First-principles data

Within MGGAC, the (11-20) NaLi4NBr2 surface (No. 166) (3.8 Å thick layer) is found to have an IP of 3.4 eV.

Within DFT-r2SCAN, the (001) surface of Mg4VO5 (I4/m) (6.4 Å film) (remark: not the ground state) is found to have an IP of 1.9 eV.

the (001) Ca2RuSi2 surface (No. 12) (8.8 Å thick layer) was studied in DFT-r2SCAN, where its average DOS within approximately ±0.2 eV of the Fermi level equals 0.717 states/eV per atom.

Within DFT-r2SCAN, Nb4WMo5 (No. 123) is found to have an atomic volume of 17 Å³ per atom.